Computed values

gas-phase reaction HfH2 → HfH + H
functional: a collision-limit estimate on r2SCAN-D4//PBE0-D3(BJ)
remark: not checked against measurements; spin-orbit coupling is treated only roughly
upper bound on log10(k∞/s⁻¹) at 200 °C: -17.5
upper bound on log10(k∞/s⁻¹) at 300 °C: -11.7
upper bound on log10(k∞/s⁻¹) at 400 °C: -7.6

the gas-phase reaction MoCl5I → MoCl5 + I
functional: a collision-limit estimate on r2SCAN-D4//PBE0-D3(BJ)
remark: not checked against measurements
upper bound on log10(k∞/s⁻¹) at 200 °C: 12.9

the gas-phase reaction CoCp(C2Me2)(CO) → CoCp(C2Me2) + CO, C2Me2: 2-butyne
functional: a collision-limit estimate on ωB97M(2)//PBE0-D3(BJ)
remark: not checked against measurements; far from the other functionals; a ground state's spin is unsure
upper bound on log10(k∞/s⁻¹) at 200 °C: -9.0
upper bound on log10(k∞/s⁻¹) at 300 °C: -4.2
upper bound on log10(k∞/s⁻¹) at 400 °C: -0.8

the gas-phase reaction InH2(iBu) → InH2 + iBu
functional: a collision-limit estimate on ωB97M(2)//PBE0-D3(BJ)
remark: not checked against measurements
upper bound on log10(k∞/s⁻¹) at 200 °C: -9.9
upper bound on log10(k∞/s⁻¹) at 300 °C: -4.8
upper bound on log10(k∞/s⁻¹) at 400 °C: -1.3

the gas-phase reaction InF3(PMe3) → InF3 + PMe3
functional: a collision-limit estimate on PBE0-D3(BJ)
remark: not checked against measurements
upper bound on log10(k∞/s⁻¹) at 200 °C: -0.8
upper bound on log10(k∞/s⁻¹) at 300 °C: 2.4
upper bound on log10(k∞/s⁻¹) at 400 °C: 4.6

gas-phase reaction B(CH2SiMe3)Cl2 → BCl2 + CH2SiMe3
functional: a collision-limit estimate on ωB97M-V//PBE0-D3(BJ)
remark: not checked against measurements
upper bound on log10(k∞/s⁻¹) at 200 °C: -30.7
upper bound on log10(k∞/s⁻¹) at 300 °C: -21.7
upper bound on log10(k∞/s⁻¹) at 400 °C: -15.5

the gas-phase reaction GeMe3(CH2tBu) → GeMe3 + CH2tBu
functional: a collision-limit estimate on ωB97M(2)//PBE0-D3(BJ)
remark: not checked against measurements
upper bound on log10(k∞/s⁻¹) at 200 °C: -16.1
upper bound on log10(k∞/s⁻¹) at 300 °C: -9.8
upper bound on log10(k∞/s⁻¹) at 400 °C: -5.3

gas-phase reaction WF2 → WF + F
functional: a collision-limit estimate on ωB97M(2)//PBE0-D3(BJ)
remark: not checked against measurements; spin-orbit coupling is treated only roughly; a ground state's spin is unsure
upper bound on log10(k∞/s⁻¹) at 200 °C: -49.7
upper bound on log10(k∞/s⁻¹) at 300 °C: -37.9
upper bound on log10(k∞/s⁻¹) at 400 °C: -29.6

gas-phase reaction Cu(hfac)2(OH2) → Cu(hfac)2 + H2O, hfac: hexafluoroacetylacetonato
functional: a collision-limit estimate on PBE0-D3(BJ)
remark: not checked against measurements
upper bound on log10(k∞/s⁻¹) at 200 °C: 12.3
upper bound on log10(k∞/s⁻¹) at 300 °C: 12.9

the gas-phase reaction [Al(NEtMe)3]2 → 2 Al(NEtMe)3
functional: a collision-limit estimate on PBE0-D3(BJ)
remark: not checked against measurements
upper bound on log10(k∞/s⁻¹) at 200 °C: -0.4
upper bound on log10(k∞/s⁻¹) at 300 °C: 3.5
upper bound on log10(k∞/s⁻¹) at 400 °C: 6.2

gas-phase reaction Fe(iPr-amd)3 → Fe(iPr-amd)2 + iPr-amd, iPr-amd: N,N'-diisopropylacetamidinato
functional: a collision-limit estimate on r2SCAN-D4//PBE0-D3(BJ)
remark: not checked against measurements; a ground state's spin is unsure
upper bound on log10(k∞/s⁻¹) at 200 °C: 0.8
upper bound on log10(k∞/s⁻¹) at 300 °C: 4.5
upper bound on log10(k∞/s⁻¹) at 400 °C: 7.2

gas-phase reaction SiMe3(NHSiMe3) → SiMe2(NHSiMe3) + Me
functional: a collision-limit estimate on CCSD(T)//PBE0-D3(BJ)
remark: not checked against measurements
upper bound on log10(k∞/s⁻¹) at 200 °C: -23.4
upper bound on log10(k∞/s⁻¹) at 300 °C: -16.0
upper bound on log10(k∞/s⁻¹) at 400 °C: -10.9